Computed values

1. Ga at the As site near the cation-terminated In₀.₅Ga₀.₅As(001) interface with Al₂O₃ on top, 8.0 Å into the In₀.₅Ga₀.₅As from interface 1, the upper cation-terminated (001) face of In₀.₅Ga₀.₅As against Al₂O₃, site bonded to 2 Ga + 2 In: TASK (remark: one site in one model; the same calculation in HSE06 missed its lab check) 0/-1 CTL relative to the In₀.₅Ga₀.₅As VBM 0.36 eV, -1/-2 CTL relative to the In₀.₅Ga₀.₅As VBM 0.76 eV